| compound | symmetry | method | double refraction at 193 nm calculated from HSE06 hybrid-functional bands | refractive index n at 193 nm from the HSE06 band structure |
|---|---|---|---|---|
| CdHgMg$_{2}$S$_{4}$ | I-42m | HSE06 hybrid DFT | 0.183 | 2.61 |